When unstrained RhCr3 (A15, Pm-3n) is measured, the band gap is 0 eV (a metal, no gap). DFT (r2SCAN) predicts that A15 RhCr3 (+1% biaxial strain in (001), no Poisson relaxation) has a calculated band gap of 0.00 eV.

CHGNet 0.3.0 (machine-learned potential) gives MnFePt2Ni4 [Pmm2] (-0.8% biaxial strain in the (001) plane) a volume of 12.4 Å³ per atom.

DFT-PBEsol predicts that orthorhombic MnCu2SbS4 [Fmm2] (uud state) has a magnetic moment of 0.15 μB per atom.

PET-OMat-S (machine-learned potential) gives Y3ZrAs4 [Cmmm] a lowest optical phonon at the zone centre (negative if imaginary) of 91.68 cm⁻¹.